Computed values

(10-10) surface of β-Si₃N₄ bearing 4.5 NH₂ and 4.5 NH per square nanometer, band of the antisymmetric N-H stretch of hydrogen-bonded NH2 bonded to Si (6 modes per cell), A_cell = 1.3 nm² by PBEsol (remark: such values missed their lab check in r2SCAN+rVV10) -> harmonic freq. (intensity-weighted avg.) 3438 cm-1
gaseous GeHF2⁺, singlet, cation of: difluorogermyl radical by ωB97X-D3(BJ) -> germanium–hydrogen distance 1.512 angstrom, central atom–ligand distance d(Ge–F) 1.661 angstrom, fluorine–germanium–fluorine angle 113 °, F-Ge-H bond angle 124 °
gas-phase dissociative ionization e⁻ + tBuCOOH → CH3C(CH2)(CH3)C(O)OH + H⁺ + 2 e⁻, parent molecule: pivalic acid by B2GP-PLYP-D3(BJ)//ωB97X-D3(BJ) (remark: this method's mean absolute error is over its lab check's limit) -> minimum energy thermochemically required for the reaction at 0 K 17.83 eV
excess carbon atom in a-Ru₅₀Ta₅₀, in one cell, at the most stable site, with nearby atoms Ru 2.11, Ta 2.13, Ru 2.15, Ta 2.15, Ta 2.19, Ta 2.26 Å away by r²SCAN (remark: a learned potential made the glass) -> wavenumber of the lowest of three localised carbon modes in a rigid host 516 cm-1, middle of the three C normal-mode frequencies in a rigid host 627 cm-1, wavenumber of the highest of three localised carbon modes in a rigid host 641 cm-1